Calculated properties

h-BN in P6$_3$/mmc, nitrogen-on-boron antisite, at the measured lattice, charge +1, spin 1/2, about D3h symmetry, nucleus: B with 3 N at 1.44 to 1.46 Å, 5.0 Å from the atom with the most spin, mean of 6 alike by HSE06 (remark: in a test radical the isotropic part was over 25% off the all-electron value) → boron-11 hyperfine tensor eigenvalue closest to zero -0.05 MHz, middle ¹¹B hyperfine tensor eigenvalue (ordered by magnitude) -0.55 MHz, boron-11 HFC principal value (largest in magnitude) -0.64 MHz, core spin-polarisation contribution to the ¹¹B Fermi contact term 0.04 MHz